r²SCAN predicts that a Ga atom (bonded to 4 O; 2.61 Å from the defect) at interstitial H (charge -1; as H on metal; nearest metals In at 1.9 Å, In at 2.2 Å, Ga at 2.6 Å, Ga at 2.6 Å and Zn at 2.8 Å) in InGaZnO₄ with an amorphous structure (remark: such values missed their lab check; a learned potential made the glass; usually not the lowest form at this charge) has a quadrupole coupling C_Q of ⁷¹Ga of -15.0 MHz and a field-gradient asymmetry η of 0.57.